Simulation summary

Calculations on HfV<sub>4</sub>Mo (F-43m, cubic) with DFT (r2SCAN) yield an average QTAIM charge of Hf of 1.20 e, an average QTAIM charge of V of -0.11 e and an average QTAIM charge of Mo of -0.75 e.

Calculations on Ru<sub>2</sub>TaGe (I4/mmm, tetragonal) with DFT (r2SCAN) yield an average QTAIM charge of Ru of -0.72 e, an average QTAIM charge of Ta of 1.42 e and an average QTAIM charge of Ge of 0.03 e.

With DFT (r2SCAN), we obtain for LaMgCu2Si2 (P-3m1) an average QTAIM charge of La of 1.47 e, an average QTAIM charge of Mg of 1.62 e, an average QTAIM charge of Cu of -0.61 e and an average QTAIM charge of Si of -0.93 e.

Calculations on Zr<sub>6</sub>RhS<sub>2</sub> (Pnnm, orthorhombic) with DFT (r2SCAN) yield an average QTAIM charge of Zr of 0.93 e, an average QTAIM charge of Rh of -2.34 e and an average QTAIM charge of S of -1.63 e.